{"formula": "Ti₃C₂N", "sg": "P3̄m1", "xc": "r2SCAN", "logarithmic mean energy of the phonons that couple [meV]": 45.7, "product of λ and the phonons' mean square energy in r2SCAN [meV²]": 944}
{"formula": "CuAl5", "sg": "P4/mmm", "xc": "PBEsol", "logarithmic mean energy of the phonons that couple [meV]": 21.3, "London penetration depth without defects [nm]": 24, "coherence length without defects [nm]": 2172, "product of λ and the phonons' mean square energy [meV²]": 300}
{"formula": "AlB2-type scandium diboride", "xc": "PBEsol", "logarithmic mean energy of the phonons that couple [meV]": 54.5, "product of λ and the phonons' mean square energy [meV²]": 1128}
{"formula": "Ti2InC", "sg": "P63/mmc", "xc": "PBEsol", "logarithmic mean energy of the phonons that couple [meV]": 30.6, "product of λ and the phonons' mean square energy [meV²]": 206}